Calculated properties

According to r2SCAN meta-GGA, the (110) surface of Sc5MnCu4 in P4/mmm (4.5 Å film) has a work function of 3.48 eV. At the r2SCAN+rVV10 level, a (0001) slab of Ti-Zn compound TiZn6 in R-3m (13.8 Å thick) shows a work function of 4.03 eV. At the DFT (PBEsol) level, a (001) slab of PaCl4 (protactinium tetrachloride) in I4_1/amd (5.6 Å thick) (remark: doubtful) shows a work function of 4.40 eV. At the optB86b-vdW level, a (101) slab of manganese germanide MnGe2 in I4/mcm (13.2 Å thick) (remark: doubtful) shows a work function of 4.64 eV. At the r2SCAN meta-GGA level, a (001) slab of scandium iridium oxide ScIrO4 in P2_1/c (10.5 Å thick) shows a work function of 5.67 eV. At the HSE06 hybrid DFT level, a (100) slab of magnesium boride Mg2B in C2/m (10.8 Å thick) shows a work function of 3.49 eV. At the HSE06 hybrid DFT level, a (10-10) slab of Fe-Co compound Fe2Co in P-3m1 (10.3 Å thick) shows a work function of 4.26 eV. According to mBEEF, a (010) film of TiMo3 (about 9 Å thick ({110} on the underlying cubic axes)) has a work function of 4.51 eV. At the HISS level, a (110) slab of Mg-Sc-Al compound Mg4Sc5Al in P4/mmm (7.4 Å thick) shows a work function of 3.89 eV. According to DFT (PBEsol), the (100) surface of NbCoAl in Pnma (12.1 Å film) has a work function of 4.38 eV. According to r2SCAN+D3(BJ), a sheet of V2Te3 in C2/m (2 layers) has a work function of 4.70 eV. According to HISS, a (010) slab of Cr-Pt compound CrPt5 in Cmmm (5.8 Å thick) has a work function of 5.57 eV.